r2SCAN run on Zn4Ru2Y3 (C2/m) finished: mass density = 6.938 g/cm³, average nearest-neighbor distance = 2.665 angstrom, lattice constant a = 10.85 angstrom, b = 4.134 angstrom, cell length c = 8.607 angstrom, lattice parameter β (conventional cell) = 115.1 °
MACE-MPA-0+D3(BJ) (machine-learned potential) run on NpO2F2 (R-3m) (remark: without LO-TO splitting) finished: ω_max(Γ) = 929 1/cm
PBEsol run on Au7AgCoSn3 (Imm2) (remark: doubtful) finished: DOS within ~0.4 eV of EF = 0.436 states/eV per atom, spin polarization around the Fermi energy = -26.40 %
rev-vdW-DF2 run on AgC4N3 (Ima2), at 2 GPa finished: volume = 14.0 A^3/atom
AM05 run on Fe6Al2O (Fm-3m), spins parallel finished: total magnetic moment per atom = 0.84 μB per atom
r2SCAN+rVV10 run on Cd4AtI7 (Cm) (remark: doubtful) finished: electron effective mass = 0.43 mₑ
r2SCAN run on Fr2NiF5 (P4/mmm), on the lattice of Fr2PdF5 finished: computed band gap = 0.98 eV
SevenNet-l3i5+D3(BJ) (machine-learned potential) run on AlGaS2Te (Pmm2), +4.5% shear strain between [100] and [001] finished: strain-induced change in total energy = 2.972 meV/atom, shearing stress (τ) = 0.850 GPa
r2SCAN run on CdCu4Si2S7 (C2) finished: electron effective mass = 0.23 mₑ
PBEsol run on Ir3Cr (Pm-3m), +1.5% strain along [111], no Poisson relaxation finished: total magnetic moment per atom = 0.29 μB per atom
LDA run on MoSrO3 (Imma), +1.5% strain along [001], no Poisson relaxation (remark: doubtful) finished: DOS within ~0.2 eV of EF = 0.394 states/eV per atom
SCAN run on β-BeO, +2% isotropic strain within the (100) plane finished: orientationally averaged effective hole mass (harmonic average) = 2.546 mₑ, median energy of optical transitions = 14.95 eV, strain-induced change in total energy = 7.253 meV/atom, average in-plane stress (tensile positive) = 8.709 GPa